First-principles data

[PBEsol on r2SCAN geometries] amorphous W₅₀Si₂₀N₃₀ with one added Ta atom, largest interstitial voids as initial sites, relaxed, arithmetic mean over sites (remark: the same calculation in r2SCAN missed its lab check; a learned potential made the glass; other atoms move most in some hops; an estimate, as the glass settled further at some sites; a lower path may be missing; some hops don't start from their lowest state; single hops understate the barrier to diffusion): solution energy at the easiest hop's saddle against bulk Ta = 1.46 eV
[DFT (r2SCAN)] amorphous W₃₆Si₁₄N₅₀ with one added Al atom, largest interstitial voids as initial sites, relaxed, arithmetic mean over sites (remark: this method missed its lab check; a learned potential made the glass; the glass settled further at some sites; an estimate, as the glass settled further at some sites; single hops understate the barrier to diffusion): solution energy at the easiest hop's saddle against bulk Al = 0.22 eV